HSE06 ΔSCF on r2SCAN+rVV10 geometries gives a surface C atom (bonded to 3 H, and to C of the adsorbate; 1.6 Å below the adsorbate-free surface's top heavy atom) beside reacted 3-hexyne (turned into C7H13 (with CH3 from the slab, on Si)) on amorphous SiO2 terminated with 2.1 OSiMe3 and 2.1 OH per nm² (adsorbed at an areal density of 0.69/nm²) (remark: its lab check passed, but had no case like this; one small patch, and a learned potential made the glass; the surface is metastable, as it has a lower form; other products may be lower) a BE(C 1s) relative to E_vac of the surface prior to adsorption (single-line experimental calibration) of 289.34 eV.
transition-state theory on r2SCAN+rVV10 predicts that an isolated Au adatom on single-layer hexagonal BN (remark: this method missed its lab check on barriers; the prefactor is assumed, and may be tenfold off; only a scale, as the barrier is under 3 kT) has a hopping rate per path in the easiest direction at 250 °C of 1.2e+12 s⁻¹ and a hopping rate per path in the easiest direction at 400 °C of 2.5e+12 s⁻¹.
r²SCAN predicts that ordered Ca-for-W substitution (1 per 16 W sites) in W (wolfram) (Im-3m) (neutral W15Ca supercell, space group Pm-3m) has an average cell edge a reduced to the host unit cell of 3.186 angstrom.
PBEsol on r2SCAN geometries gives vacancy-assisted Sc migration in hexagonal MoP (molybdenum monophosphide) (P-6m2) (Mo-substitutional, in a pair with V_Mo, rich limits at Δμ_i = 0 or zero vacancy formation energy, whichever is reached first, without other compounds) (remark: the same calculation in r2SCAN missed its lab check; a structure wasn't relaxed in its final electronic state; diffusion in real samples may be far faster) an activation energy of diffusion with equilibrium vacancies, Mo-rich of 6.46 eV and an activation energy of diffusion with equilibrium vacancies, P-rich of 4.93 eV.